At the r2SCAN+rVV10 shifted to the HSE06 gap level, C8H12CdN8O4 (No. 14) shows a photon energy at which the direct absorption coefficient reaches 1 μm⁻¹ of 4.44 eV, a calculated E_onset − Eg of 0.40 eV, a photon energy at which the direct absorption coefficient reaches 10 μm⁻¹ of 4.44 eV, an α_direct at λ = 589 nm of 0.00 per μm and an ideal solar conversion efficiency of a 0.5 micron thick PV cell without phonon-assisted absorption of 0.0 %.
According to r2SCAN shifted to the HSE06 gap, ZnReF6 (R-3) has a photon energy at which the direct absorption coefficient reaches 1 μm⁻¹ of 4.23 eV, a calculated E_onset − Eg of 0.18 eV, a photon energy at which the direct absorption coefficient reaches 10 μm⁻¹ of 7.28 eV, an α_direct at λ = 589 nm of 0.00 per μm and an ideal solar conversion efficiency of a 0.5 micron thick PV cell without phonon-assisted absorption of 0.0 %.
At the r2SCAN shifted to the HSE06 gap + SOC level, BiScGeO5 (No. 15) shows a photon energy at which the direct absorption coefficient reaches 1 μm⁻¹ of 3.66 eV, a calculated E_onset − Eg of 0.26 eV, a photon energy at which the direct absorption coefficient reaches 10 μm⁻¹ of 3.98 eV, an α_direct at λ = 589 nm of 0.00 per μm and an ideal solar conversion efficiency of a 0.5 micron thick PV cell without phonon-assisted absorption of 0.8 %.
According to r2SCAN+rVV10 shifted to the HSE06 gap, C10H16CuIN4S2 (C2/c) has a photon energy at which the direct absorption coefficient reaches 1 μm⁻¹ of 4.22 eV, a calculated E_onset − Eg of 0.12 eV, a photon energy at which the direct absorption coefficient reaches 10 μm⁻¹ of 4.28 eV, an α_direct at λ = 589 nm of 0.00 per μm and an ideal solar conversion efficiency of a 0.5 micron thick PV cell without phonon-assisted absorption of 0.0 %.
At the r2SCAN shifted to the HSE06 gap level, Cs5Au4Br (No. 71) shows a photon energy at which the direct absorption coefficient reaches 1 μm⁻¹ of 2.83 eV, a calculated E_onset − Eg of 0.02 eV, a photon energy at which the direct absorption coefficient reaches 10 μm⁻¹ of 3.08 eV, an α_direct at λ = 589 nm of 0.00 per μm and an ideal solar conversion efficiency of a 0.5 micron thick PV cell without phonon-assisted absorption of 6.5 %.
According to r2SCAN+rVV10 shifted to the HSE06 gap, C13H11FO4 (No. 2) has a photon energy at which the direct absorption coefficient reaches 1 μm⁻¹ of 3.63 eV, a calculated E_onset − Eg of 0.01 eV, a photon energy at which the direct absorption coefficient reaches 10 μm⁻¹ of 3.63 eV, an α_direct at λ = 589 nm of 0.00 per μm and an ideal solar conversion efficiency of a 0.5 micron thick PV cell without phonon-assisted absorption of 0.8 %.
At the r2SCAN+U shifted to the HSE06 gap level, CsBaCrF6 (No. 74) shows a photon energy at which the direct absorption coefficient reaches 1 μm⁻¹ of 5.20 eV, a calculated E_onset − Eg of 0.51 eV, a photon energy at which the direct absorption coefficient reaches 10 μm⁻¹ of 8.54 eV, an α_direct at λ = 589 nm of 0.00 per μm and an ideal solar conversion efficiency of a 0.5 micron thick PV cell without phonon-assisted absorption of 0.0 %.
According to r2SCAN shifted to the HSE06 gap, Pr2ZnPdO6 (No. 14) (remark: 4f levels left out) has a photon energy at which the direct absorption coefficient reaches 1 μm⁻¹ of 3.28 eV, a calculated E_onset − Eg of 0.32 eV, a photon energy at which the direct absorption coefficient reaches 10 μm⁻¹ of 3.58 eV, an α_direct at λ = 589 nm of 0.00 per μm and an ideal solar conversion efficiency of a 0.5 micron thick PV cell without phonon-assisted absorption of 2.6 %.
According to r2SCAN+rVV10 shifted to the HSE06 gap, NpOF4 (No. 87) has a photon energy at which the direct absorption coefficient reaches 1 μm⁻¹ of 4.91 eV, a calculated E_onset − Eg of 1.00 eV, a photon energy at which the direct absorption coefficient reaches 10 μm⁻¹ of 4.97 eV, an α_direct at λ = 589 nm of 0.00 per μm and an ideal solar conversion efficiency of a 0.5 micron thick PV cell without phonon-assisted absorption of 0.0 %.
At the r2SCAN+rVV10 shifted to the HSE06 gap level, oxovanadium(V) phosphate (VO(PO4)) (No. 85) shows a photon energy at which the direct absorption coefficient reaches 1 μm⁻¹ of 3.40 eV, a calculated E_onset − Eg of 0.30 eV, a photon energy at which the direct absorption coefficient reaches 10 μm⁻¹ of 3.62 eV, an α_direct at λ = 589 nm of 0.00 per μm and an ideal solar conversion efficiency of a 0.5 micron thick PV cell without phonon-assisted absorption of 1.6 %.
According to r2SCAN+rVV10 shifted to the HSE06 gap, CsRbZrCl6 (No. 163) has a photon energy at which the direct absorption coefficient reaches 1 μm⁻¹ of 5.09 eV, a calculated E_onset − Eg of 0.01 eV, a photon energy at which the direct absorption coefficient reaches 10 μm⁻¹ of 5.13 eV, an α_direct at λ = 589 nm of 0.00 per μm and an ideal solar conversion efficiency of a 0.5 micron thick PV cell without phonon-assisted absorption of 0.0 %.
At the r2SCAN+rVV10 shifted to the HSE06 gap level, CsPdCl3 (No. 72) shows a photon energy at which the direct absorption coefficient reaches 1 μm⁻¹ of 3.34 eV, a calculated E_onset − Eg of 0.27 eV, a photon energy at which the direct absorption coefficient reaches 10 μm⁻¹ of 3.81 eV, an α_direct at λ = 589 nm of 0.00 per μm and an ideal solar conversion efficiency of a 0.5 micron thick PV cell without phonon-assisted absorption of 1.9 %.
According to r2SCAN shifted to the HSE06 gap, Sr3PtGa10O20 (No. 12) has a photon energy at which the direct absorption coefficient reaches 1 μm⁻¹ of 4.72 eV, a calculated E_onset − Eg of 0.94 eV, a photon energy at which the direct absorption coefficient reaches 10 μm⁻¹ of 5.63 eV, an α_direct at λ = 589 nm of 0.00 per μm and an ideal solar conversion efficiency of a 0.5 micron thick PV cell without phonon-assisted absorption of 0.0 %.
According to r2SCAN shifted to the HSE06 gap, AgCO2 (P21/c) has a photon energy at which the direct absorption coefficient reaches 1 μm⁻¹ of 4.09 eV, a calculated E_onset − Eg of 0.07 eV, a photon energy at which the direct absorption coefficient reaches 10 μm⁻¹ of 4.46 eV, an α_direct at λ = 589 nm of 0.00 per μm and an ideal solar conversion efficiency of a 0.5 micron thick PV cell without phonon-assisted absorption of 0.0 %.
According to r2SCAN+rVV10 shifted to the HSE06 gap, NaTlCa2Cl8 (P2/m) has a photon energy at which the direct absorption coefficient reaches 1 μm⁻¹ of 3.41 eV, a calculated E_onset − Eg of 0.16 eV, a photon energy at which the direct absorption coefficient reaches 10 μm⁻¹ of 3.61 eV, an α_direct at λ = 589 nm of 0.00 per μm and an ideal solar conversion efficiency of a 0.5 micron thick PV cell without phonon-assisted absorption of 1.6 %.
According to r2SCAN shifted to the HSE06 gap + SOC, BIBO (BiB3O6) (No. 29) has a photon energy at which the direct absorption coefficient reaches 1 μm⁻¹ of 4.43 eV, a calculated E_onset − Eg of 0.11 eV, a photon energy at which the direct absorption coefficient reaches 10 μm⁻¹ of 4.58 eV, an α_direct at λ = 589 nm of 0.00 per μm and an ideal solar conversion efficiency of a 0.5 micron thick PV cell without phonon-assisted absorption of 0.0 %.
At the r2SCAN shifted to the HSE06 gap level, Cd2PdF8 (No. 12) shows a photon energy at which the direct absorption coefficient reaches 1 μm⁻¹ of 4.21 eV, a calculated E_onset − Eg of 0.14 eV, a photon energy at which the direct absorption coefficient reaches 10 μm⁻¹ of 4.54 eV, an α_direct at λ = 589 nm of 0.00 per μm and an ideal solar conversion efficiency of a 0.5 micron thick PV cell without phonon-assisted absorption of 0.0 %.
According to r2SCAN+U shifted to the HSE06 gap, apatite-type Ba5Mn3O12F has a photon energy at which the direct absorption coefficient reaches 1 μm⁻¹ of 3.65 eV, a calculated E_onset − Eg of 0.01 eV, a photon energy at which the direct absorption coefficient reaches 10 μm⁻¹ of 3.86 eV, an α_direct at λ = 589 nm of 0.00 per μm and an ideal solar conversion efficiency of a 0.5 micron thick PV cell without phonon-assisted absorption of 0.7 %.
At the r2SCAN shifted to the HSE06 gap level, zinc titanium nitride (ZnTiN2) (No. 122) shows a photon energy at which the direct absorption coefficient reaches 1 μm⁻¹ of 3.70 eV, a calculated E_onset − Eg of 0.97 eV, a photon energy at which the direct absorption coefficient reaches 10 μm⁻¹ of 3.97 eV, an α_direct at λ = 589 nm of 0.00 per μm and an ideal solar conversion efficiency of a 0.5 micron thick PV cell without phonon-assisted absorption of 0.4 %.
At the r2SCAN+U+rVV10 shifted to the HSE06 gap level, C8H16CoO12 (No. 2) shows a photon energy at which the direct absorption coefficient reaches 1 μm⁻¹ of 2.92 eV, a calculated E_onset − Eg of 0.06 eV, a photon energy at which the direct absorption coefficient reaches 10 μm⁻¹ of 3.28 eV, an α_direct at λ = 589 nm of 0.00 per μm and an ideal solar conversion efficiency of a 0.5 micron thick PV cell without phonon-assisted absorption of 5.1 %.
At the r2SCAN+rVV10 shifted to the HSE06 gap level, SrScInCl6 (No. 163) shows a photon energy at which the direct absorption coefficient reaches 1 μm⁻¹ of 3.83 eV, a calculated E_onset − Eg of 0.24 eV, a photon energy at which the direct absorption coefficient reaches 10 μm⁻¹ of 4.00 eV, an α_direct at λ = 589 nm of 0.00 per μm and an ideal solar conversion efficiency of a 0.5 micron thick PV cell without phonon-assisted absorption of 0.2 %.
At the r2SCAN shifted to the HSE06 gap level, hafnium titanate (HfTiO4) (No. 88) shows a photon energy at which the direct absorption coefficient reaches 1 μm⁻¹ of 5.12 eV, a calculated E_onset − Eg of 0.16 eV, a photon energy at which the direct absorption coefficient reaches 10 μm⁻¹ of 5.39 eV, an α_direct at λ = 589 nm of 0.00 per μm and an ideal solar conversion efficiency of a 0.5 micron thick PV cell without phonon-assisted absorption of 0.0 %.
According to r2SCAN+U+rVV10 shifted to the HSE06 gap, CsInVCl6 (No. 149) has a photon energy at which the direct absorption coefficient reaches 1 μm⁻¹ of 3.13 eV, a calculated E_onset − Eg of 0.18 eV, a photon energy at which the direct absorption coefficient reaches 10 μm⁻¹ of 3.27 eV, an α_direct at λ = 589 nm of 0.00 per μm and an ideal solar conversion efficiency of a 0.5 micron thick PV cell without phonon-assisted absorption of 2.4 %.
At the r2SCAN+rVV10 shifted to the HSE06 gap level, NH4HS2O7 (P21/c) shows a photon energy at which the direct absorption coefficient reaches 1 μm⁻¹ of 8.65 eV, a calculated E_onset − Eg of 1.05 eV, a photon energy at which the direct absorption coefficient reaches 10 μm⁻¹ of 9.29 eV, an α_direct at λ = 589 nm of 0.00 per μm and an ideal solar conversion efficiency of a 0.5 micron thick PV cell without phonon-assisted absorption of 0.0 %.
According to r2SCAN+rVV10 shifted to the HSE06 gap, Cd(NH3)2F2 (C2/m) has a photon energy at which the direct absorption coefficient reaches 1 μm⁻¹ of 6.39 eV, a calculated E_onset − Eg of 1.09 eV, a photon energy at which the direct absorption coefficient reaches 10 μm⁻¹ of 7.29 eV, an α_direct at λ = 589 nm of 0.00 per μm and an ideal solar conversion efficiency of a 0.5 micron thick PV cell without phonon-assisted absorption of 0.0 %.
According to r2SCAN shifted to the HSE06 gap, CsTb(CO3)2 (No. 15) (remark: 4f levels left out) has a photon energy at which the direct absorption coefficient reaches 1 μm⁻¹ of 6.76 eV, a calculated E_onset − Eg of 0.61 eV, a photon energy at which the direct absorption coefficient reaches 10 μm⁻¹ of 7.56 eV, an α_direct at λ = 589 nm of 0.00 per μm and an ideal solar conversion efficiency of a 0.5 micron thick PV cell without phonon-assisted absorption of 0.0 %.
At the r2SCAN shifted to the HSE06 gap level, (NH4)2In2B2P4O16(OH)2 (No. 2) shows a photon energy at which the direct absorption coefficient reaches 1 μm⁻¹ of 7.02 eV, a calculated E_onset − Eg of 0.70 eV, a photon energy at which the direct absorption coefficient reaches 10 μm⁻¹ of 7.71 eV, an α_direct at λ = 589 nm of 0.00 per μm and an ideal solar conversion efficiency of a 0.5 micron thick PV cell without phonon-assisted absorption of 0.0 %.
At the r2SCAN+U shifted to the HSE06 gap level, Rb2TlV2F7 (No. 139) shows a photon energy at which the direct absorption coefficient reaches 1 μm⁻¹ of 3.57 eV, a calculated E_onset − Eg of 0.70 eV, a photon energy at which the direct absorption coefficient reaches 10 μm⁻¹ of 5.92 eV, an α_direct at λ = 589 nm of 0.00 per μm and an ideal solar conversion efficiency of a 0.5 micron thick PV cell without phonon-assisted absorption of 2.5 %.
At the r2SCAN+U shifted to the HSE06 gap level, dwornikite (NiSO4·H2O) shows a photon energy at which the direct absorption coefficient reaches 1 μm⁻¹ of 5.82 eV, a calculated E_onset − Eg of 0.16 eV, a photon energy at which the direct absorption coefficient reaches 10 μm⁻¹ of 6.44 eV, an α_direct at λ = 589 nm of 0.00 per μm and an ideal solar conversion efficiency of a 0.5 micron thick PV cell without phonon-assisted absorption of 0.0 %.
At the r2SCAN+rVV10 shifted to the HSE06 gap level, C16H17ClO (No. 2) shows a photon energy at which the direct absorption coefficient reaches 1 μm⁻¹ of 4.16 eV, a calculated E_onset − Eg of 0.09 eV, a photon energy at which the direct absorption coefficient reaches 10 μm⁻¹ of 4.17 eV, an α_direct at λ = 589 nm of 0.00 per μm and an ideal solar conversion efficiency of a 0.5 micron thick PV cell without phonon-assisted absorption of 0.0 %.
According to r2SCAN shifted to the HSE06 gap, K2CaCeF8 (No. 119) has a photon energy at which the direct absorption coefficient reaches 1 μm⁻¹ of 4.78 eV, a calculated E_onset − Eg of 0.13 eV, a photon energy at which the direct absorption coefficient reaches 10 μm⁻¹ of 4.91 eV, an α_direct at λ = 589 nm of 0.00 per μm and an ideal solar conversion efficiency of a 0.5 micron thick PV cell without phonon-assisted absorption of 0.0 %.
At the r2SCAN+U shifted to the HSE06 gap level, SmFeGe2O7 (P21/c) (remark: 4f levels left out) shows a photon energy at which the direct absorption coefficient reaches 1 μm⁻¹ of 4.06 eV, a calculated E_onset − Eg of 0.02 eV, a photon energy at which the direct absorption coefficient reaches 10 μm⁻¹ of 4.54 eV, an α_direct at λ = 589 nm of 0.00 per μm and an ideal solar conversion efficiency of a 0.5 micron thick PV cell without phonon-assisted absorption of 0.0 %.